Calculated properties

When Al5BN3As3 in Cm (at 3 GPa) is calculated with r²SCAN, the volume is 14.3 Å³/atom.

We ran HSE on Hf2TiSiO8 in I-4m2 and found that its computed band gap is 5.43 eV.

We ran GGA-PBEsol on B2 NiMn in Pm-3m (cell parameters taken from NiTi) and found that its density of states within about 0.2 eV of the Fermi level is 0.749 states/eV per atom, its mean Fermi velocity is 3.358 10⁵ m/s, its spin polarisation near the Fermi level is -55.42 % and its largest spin moment on one atom is 3.530 μB.

When CaTeO4 in Cmcm is calculated with GGA-PBEsol (remark: without LO-TO splitting), the highest zone-center phonon frequency is 815 cm-1.